Calculated properties

## trimolybdenum silicide (space group No. 223), Re dopant on a Si site
optB86b-vdW on r2SCAN geometries results
remark: not checked against measurements
solution energy (against bulk Re and bulk Si): 1.91 eV

## non-crystalline GeS2, one NH3 molecule, at one cell's lowest site, centred 2.07 Å from the nearest atom of the undisturbed glass, closest contact N to Ge 1.98 Å
PBE0-D3(BJ) on r2SCAN+rVV10 geometries results
remark: not checked against measurements; a learned potential made the glass; bonds of the glass change
solution energy (from the free gas, negative if bound): -1.37 eV

## amorphous Ta2O5 with one added Ge atom, charge +1, Fermi level at mid-gap, mean over cells' lowest sites
HSE06 on r2SCAN geometries results
remark: not checked against measurements; a learned potential made the glass; charge or spin leaves the guest in some cells
solution energy (against a free Ge atom): -2.98 eV

## hafnium diboride (space group No. 191), Os dopant on a B site, rich limits set by the pure elements or spontaneous vacancies, ignoring other compounds
PBEsol on r2SCAN geometries results
remark: not checked against measurements; may not be converged with the cell's size
solution energy (Hf-rich, Os from bulk Os): 5.53 eV
solution energy (B-rich, Os from bulk Os): 7.15 eV

## an extra Li atom in amorphous Ni50Zr50, relaxed from the largest voids, mean over sites
PBEsol on r2SCAN geometries results
remark: not checked against measurements; a learned potential made the glass
solution energy (against bulk Li): 0.74 eV

## nickel monosilicide (space group No. 62), Br trapped at a vacancy of Ni, Br next to 5 Ni and 3 Si, one Si atom moved from its own site to a site of Ni, including the vacancy's formation, Br taken from HBr with release of H2, removed Ni referred to the pure element
PBEsol on rescaled r2SCAN geometries results
remark: not checked against measurements
solution energy (without zero-point energy): 5.74 eV
solution energy (with zero-point energy from r2SCAN): 5.74 eV

## Ni3Si (space group Pm-3m), interstitial Ti
PBEsol on r2SCAN geometries results
remark: not checked against measurements; it pushes an atom of Ni off its site
solution energy (against bulk Ti): 3.17 eV

## tantalum disilicide (space group No. 180), B trapped at a vacancy of Ta, B next to 4 Si, including the vacancy's formation, B taken from B2H6 with release of H2, removed Ta referred to the pure element
RPBE on rescaled r2SCAN geometries results
remark: not checked against measurements
solution energy (without zero-point energy): 4.14 eV
solution energy (with zero-point energy from r2SCAN): 3.83 eV

## TiSi (space group Pnma), V on Ti's site, rich limits set by the pure elements or spontaneous vacancies, ignoring other compounds
RPBE on r2SCAN geometries results
remark: not checked against measurements
solution energy (Ti-rich, V from bulk V): 0.80 eV
solution energy (Si-rich, V from bulk V): -0.68 eV

## amorphous W39Si23N38 with one added Au atom, relaxed from the largest voids, mean over sites
RPBE on r2SCAN geometries results
remark: not checked against measurements; a learned potential made the glass; the glass settled further at some sites
solution energy (against bulk Au): 0.77 eV

## MoSi2 (space group I4/mmm), Re on Si's site, rich limits set by the pure elements or spontaneous vacancies, ignoring other compounds
RPBE on r2SCAN geometries results
remark: not checked against measurements; may not be converged with the cell's size
solution energy (Mo-rich, Re from bulk Re): 3.18 eV
solution energy (Si-rich, Re from bulk Re): 3.87 eV

## MoC (space group P-6m2), Ni on C's site
RPBE on r2SCAN geometries results
remark: not checked against measurements
solution energy (against bulk Ni and diamond): 4.60 eV

## an extra Ru atom in amorphous TeO2, charge +2, Fermi level at mid-gap, mean over cells' lowest sites
PBEsol on r2SCAN geometries results
remark: not checked against measurements; a learned potential made the glass
solution energy (against bulk Ru): 1.67 eV
solution energy (against a free Ru atom): -6.10 eV

## zirconium nitride (space group No. 225), Rh dopant on a Zr site
optB86b-vdW on r2SCAN geometries results
remark: not checked against measurements
solution energy (against bulk Rh and bulk Zr): 4.64 eV

## amorphous Si4O5N2 with one added Ir atom, charge +2, Fermi level at mid-gap, mean over cells' lowest sites
r2SCAN+rVV10 on r2SCAN geometries results
remark: not checked against measurements; a learned potential made the glass
solution energy (against bulk Ir): 5.95 eV
solution energy (against a free Ir atom): -1.62 eV

## V2N (space group P-31m), Sn on N's site, the lowest of the inequivalent sites
RPBE on r2SCAN geometries results
remark: not checked against measurements
solution energy (against bulk Sn and N2): 8.40 eV

## TiAlN2 (space group I41/amd), interstitial I, most stable site, I taken from HI with release of H2
r2SCAN+rVV10 on rescaled r2SCAN geometries results
remark: not checked against measurements; the small cell strains the interstitial, raising its energy
solution energy (without zero-point energy): 14.50 eV
solution energy (with zero-point energy from r2SCAN): 14.54 eV

## Ru2Al3 (space group I4/mmm), La on Al's site, the lowest of the inequivalent sites
optB86b-vdW on r2SCAN geometries results
remark: not checked against measurements
solution energy (against bulk La and bulk Al): 2.97 eV

## non-crystalline ZrSiO4, one H2O molecule, at one cell's lowest site, centred 2.35 Å from the nearest atom of the undisturbed glass, closest contact H to O 1.55 Å
rev-vdW-DF2 on r2SCAN+rVV10 geometries results
remark: not checked against measurements; a learned potential made the glass; for the intact gas, which may also react with the glass
solution energy (from the free gas, negative if bound): -1.13 eV

## ScAl (space group No. 221), Ar trapped at a vacancy of Al, Ar next to 8 Sc and 1 Al, including the vacancy's formation, Ar taken from Ar gas, removed Al referred to the pure element
RPBE on rescaled r2SCAN geometries results
remark: not checked against measurements
solution energy (without zero-point energy): 5.64 eV
solution energy (with zero-point energy from r2SCAN): 5.67 eV

## cobalt aluminide (space group No. 221), Ar trapped at a vacancy of Al, Ar next to 8 Co and 6 Al, including the vacancy's formation, Ar taken from Ar gas, removed Al referred to the pure element
r2SCAN+rVV10 on rescaled r2SCAN geometries results
remark: not checked against measurements; run without spin, though r2SCAN would give the crystal moments
solution energy (without zero-point energy): 10.16 eV
solution energy (with zero-point energy from r2SCAN): 10.19 eV

## non-crystalline MgAl2O4, one Ar atom, at one cell's lowest site, centred 2.36 Å from the nearest atom of the undisturbed glass, closest contact Ar to Mg 2.55 Å
r2SCAN+rVV10 results
remark: not checked against measurements; a learned potential made the glass; bonds of the glass change
solution energy (from the free gas, negative if bound): 0.70 eV
zero-point correction to the solution energy: 0.03 eV

## amorphous MoN with one added Sb atom, relaxed from the largest voids, mean over sites
PBEsol on r2SCAN geometries results
remark: not checked against measurements; a learned potential made the glass; an estimate, as the glass settled further at some sites
solution energy (against bulk Sb): 1.45 eV

## an extra Al atom in amorphous Al2SiO5, charge +1, Fermi level at mid-gap, mean over cells' lowest sites
r2SCAN results
remark: not checked against measurements; a learned potential made the glass
solution energy (against bulk Al): -0.53 eV

## interstitial W in a-SiOₓ with stoichiometry parameter x = 1.5, charge +1, Fermi level at mid-gap, mean over cells' lowest sites
HSE06 on r2SCAN geometries results
remark: not checked against measurements; the glass is a bond-switching model
solution energy (against a free W atom): -2.21 eV

## RuSi (space group Pm-3m), interstitial Ta
optB86b-vdW on r2SCAN geometries results
remark: not checked against measurements; it pushes an atom of Si off its site
solution energy (against bulk Ta): 6.46 eV

## rhodium silicide (space group No. 62), interstitial Re atom
RPBE on r2SCAN geometries results
remark: not checked against measurements; it pushes an atom of Rh off its site
solution energy (against bulk Re): 3.77 eV

## an extra Ag atom in amorphous Zr2Al2O7, charge +2, Fermi level at mid-gap, mean over cells' lowest sites
HSE06 on r2SCAN geometries results
remark: not checked against measurements; a learned potential made the glass
solution energy (against a free Ag atom): 0.84 eV

## Ta2AlC (space group No. 194), Sc dopant on a Ta site
r2SCAN results
remark: not checked against measurements
solution energy (against bulk Sc and bulk Ta): -0.52 eV

## amorphous W50Si20N30 with one added Ge atom, relaxed from the largest voids, mean over sites
PBEsol on r2SCAN geometries results
remark: not checked against measurements; a learned potential made the glass; the glass settled further at some sites
solution energy (against bulk Ge): 0.18 eV

## an extra Co atom in amorphous Zr2Al2O7, charge 0, mean over cells' lowest sites
PBEsol on r2SCAN geometries results
remark: not checked against measurements; a learned potential made the glass; charge or spin leaves the guest in some cells; this method may prefer other sites
solution energy (against bulk Co): 2.72 eV
solution energy (against a free Co atom): -3.10 eV

## dimolybdenum carbide (space group No. 60), O trapped at a vacancy of Mo, O next to 5 Mo and 2 C, including the vacancy's formation, O taken from H2O with release of H2, removed Mo referred to the pure element
r2SCAN results
remark: not checked against measurements; a lower form may have been missed
solution energy (without zero-point energy): 3.36 eV
solution energy (with zero-point energy): 3.14 eV